DFT results

crystal	case	functional	remark	result
unmodified HfO2(001) in the monoclinic phase	ordered monolayer of the thiol C8H18S (R-SH → RS* + H*, R = octyl, H* on a surface anion)	optB88-vdW on rev-vdW-DF2 geometries	not checked against measurements; a small difference, which magnifies errors; at one density or more, includes a rearrangement of the surface	ΔE_rxn per additional molecule for a coverage change from 2.53 to 3.79 nm⁻² (exothermic if negative) -2.4 eV
bare tungsten(110)	inhibitor layer of hexanethiol (bound by HexSH → C6H13S* + ½ H2), simulation cell cross-section 1.48 nm²	r2SCAN+rVV10	this method missed its lab check on layers' densities and losses	ΔE_rxn per added molecule, 0 → 0.7 nm⁻² -3.06 eV; ΔE_rxn per added molecule, 0.7 → 1.3 nm⁻² -3.18 eV; ΔE_rxn per added molecule, 1.3 → 2 nm⁻² -3.04 eV; ΔE_rxn per added molecule, 2 → 2.7 nm⁻² -2.98 eV; ΔE_rxn per added molecule, 2.7 → 3.4 nm⁻² -2.49 eV; ΔE_rxn per added molecule, 3.4 → 4 nm⁻² -3.14 eV
a-Al2O3 with a surface OH coverage of 7.2 per nm²	inhibitor layer of ethanethiol (bound by EtSH + OH* → C2H5S* + H2O), simulation cell cross-section 1.11 nm²	r2SCAN+rVV10	this method missed its lab check on layers' densities and losses; one patch of a glass that a learned potential made; the full layer is unfavourable at 200 °C and 100 Pa; the slab has a lower form	ΔE_rxn per added molecule, 3.6 → 4.5 nm⁻² 0.34 eV; ΔE_rxn per added molecule, 4.5 → 5.4 nm⁻² 0.79 eV
bare Ru(0001)	inhibitor layer of butylsilane (bound by SiH3(nBu) → SiC4H10* + H2), 1.57 nm² cell	rev-vdW-DF2//r2SCAN+rVV10	r2SCAN+rVV10 missed its lab check on layers' densities and losses; some protons have moved	ΔE_rxn per added molecule, 5.1 → 5.7 nm⁻² -1.16 eV; ΔE_rxn per added molecule, 5.7 → 6.3 nm⁻² -1.51 eV